DFT results

Compound  Space group  System  Method  Result
(001)-oriented Mg2SnTa2O9 surface  No. 15  -  r²SCAN  surface energy 1.39 J/m2
AgLaTe2  P21/c  temperature: 300  Boltzmann equation in PET-MAD, on a structure that the potential relaxed and DFT didn't  mean lattice thermal conductivity at 300 K by the Boltzmann equation in a learned potential 1.04 W/(m K); lattice thermal conductivity in its best direction at 300 K by the Boltzmann equation in a learned potential 1.14 W/(m K); lattice thermal conductivity in its worst direction at 300 K by the Boltzmann equation in a learned potential 0.86 W/(m K); ratio of the best direction's lattice thermal conductivity to the worst's at 300 K by the Boltzmann equation in a learned potential 1.33; mean lattice thermal conductivity with one isotope of each element at 300 K by the Boltzmann equation in a learned potential 1.04 W/(m K); mean width of the phonons, as a share of their frequency, at 300 K by the Boltzmann equation in a learned potential 3.66 %